Mg2Ga2S2Se3 (space group P-3m1), sheet, 2 layers | rVV10 | mean electron effective mass 0.11 electron masses
Na3LiTi4Ir4Sn4 (space group P-43m) | DFT (PBEsol) | mean electron effective mass 0.72 electron masses
Mg2BrI3 (space group Pm), sheet, 2 layers | HSE06+D3 (remark: doubtful) | mean electron effective mass 0.40 electron masses
tetragonal BeZnSi2As4 (space group I-4, tetragonal) | GAM (remark: doubtful) | mean electron effective mass 0.25 electron masses
rhombohedral InSbO3 (space group R-3, rhombohedral), two-dimensional crystal, number of layers: 3 | r2SCAN+D3(BJ) | mean electron effective mass 1.91 electron masses
monoclinic Sc2BiSbSe6 (space group Cm, monoclinic) | r2SCAN+D3(BJ)-ATM | mean electron effective mass 0.61 electron masses
monoclinic Sr2CaIn2As4 (space group C2/m, monoclinic) | r2SCAN meta-GGA | mean electron effective mass 0.33 electron masses
monoclinic Zn2ZrSn3O10 (space group Cm, monoclinic) | r2SCAN meta-GGA | mean electron effective mass 0.33 electron masses
ZrSnPtSe5S (space group Cm) | MS1 | mean electron effective mass 0.84 electron masses
rhombohedral Ge5SSe3Te (space group R3m, rhombohedral) | DFT (PBEsol) (remark: doubtful: the gap is so narrow that the bands may be inverted) | mean electron effective mass 0.14 electron masses
tetragonal Al2GeTe (space group I-42d, tetragonal) | SCAN (remark: doubtful) | mean electron effective mass 0.33 electron masses
monoclinic Na6AsPS8 (space group Pm, monoclinic) | TPSS (remark: doubtful) | mean electron effective mass 2.31 electron masses